Simulation summary

HISS predicts that ScAgCuIn (F-43m) (+2% biaxial strain in the (001) plane) has a density of states within about 0.2 eV of the Fermi level of 0.282 states/eV per atom, a mean Fermi velocity of 7.565 10⁵ m/s, an energy relative to the unstrained cell of 3.264 meV/atom and a mean in-plane stress, positive in tension of 1.520 GPa.